DFT results

- Zr<sub>8</sub>Sn, thin (110)-oriented layer, approx. thickness: 14 Å, orientation: {100} (parent cubic basis), substitution: Hf for outermost Zr: HSEsol DOS near E<sub>F</sub> (about ±0.2 eV) 1.272 states/eV per atom